First-principles data

| Formula | System | Method | Remark | Quadrupole coupling C_Q of ¹⁷O [MHz] |
|---|---|---|---|---|
| amorphous In-Zn oxide (In:Zn = 1:3) | O atom (bonded to 4 Zn; 3.73 Å from the defect) at interstitial H (charge -1; as H on metal; nearest metals Zn at 1.7 Å, Zn at 1.7 Å, Zn at 2.5 Å, Zn at 2.7 Å and Zn at 2.8 Å) | HSE06 on r2SCAN geometries | such values missed their lab check; a learned potential made the glass; usually not the lowest form at this charge | 1.54 |